FeGaO3 in R-3 by r2SCAN+U+rVV10 => integrated molar absorption coefficient of the strongest IR line 1533 km/mol per formula unit, total integrated infrared absorption intensity per unit volume 89.33 km/mol per Å³, IR intensity ratio I_max/ΣI 35 %, maximum zone-center phonon frequency without the nonanalytic correction 690 cm-1